First-principles data

crystal	space group	system	method	result	experiment
Mn3GaC	Pm-3m	-	r2SCAN meta-GGA	magnetic moment per atom 0.00 μB per atom	saturation moment per atom = 0.852 μB (cubic perovskite, ferromagnetic cubic phase)
La3NbS6	R-3c	spin polarisation off	r²SCAN+rVV10	enthalpy of formation -2.08 eV atom⁻¹	-
Ba4Cu3ZrO9	Pm-3n	-	r2SCAN meta-GGA	enthalpy of formation -2.36 eV atom⁻¹	-
Na3Cr2MoO6	C2/m	-	r2SCAN meta-GGA	enthalpy of formation -2.13 eV atom⁻¹	-
TcMnSb	Cm	-	r2SCAN meta-GGA	enthalpy of formation 0.04 eV atom⁻¹	-
MnFeCo2	Fm-3m	-	r2SCAN meta-GGA	energy release (−ΔE) on reactive uptake of F2 8.44 eV per molecule; F2 mass uptake (step 1) 8.3 %	-
LuNiH3	Cmcm	-	r2SCAN meta-GGA	ρ 9.13 g/cm^3; E_hull (compound itself excluded from the hull) -1 meV/atom; E_coh 3.75 eV atom⁻¹; Fermi-level density of states 0.23 per eV per atom	-
CaICl	P3m1	-	HSE06 hybrid DFT	computed energy gap 5.00 eV	-
Rh8Hg2Cd3Sn3	Pm-3m	-	r2SCAN meta-GGA	enthalpy of formation -0.28 eV atom⁻¹	-
PaN2	C2/m	-	r2SCAN meta-GGA	ρ 10.65 g/cm^3; E_coh 6.81 eV atom⁻¹	-
BaRh2B2C	I4/mmm	-	r2SCAN meta-GGA	mean atomic volume 13.7 Å^3/atom	-
K2Li2Ge	P-3m1	-	r2SCAN meta-GGA	magnetic moment per atom 0.00 μB per atom	-
LiRuGe	P4/nmm	-	DFT (PBE)	mean atomic volume 16.6 Å^3/atom	-
CsBe4As3	P4/mmm	-	r²SCAN+rVV10	ρ 4.41 g/cm^3; E_hull (compound itself excluded from the hull) -38 meV/atom; E_coh 3.55 eV atom⁻¹	-
La3ThPSe5	P21/m	-	HSE06 hybrid DFT	computed energy gap 0.71 eV	-
Sr2RhH5	I4mm	-	HSE06 hybrid DFT	computed energy gap 1.11 eV	-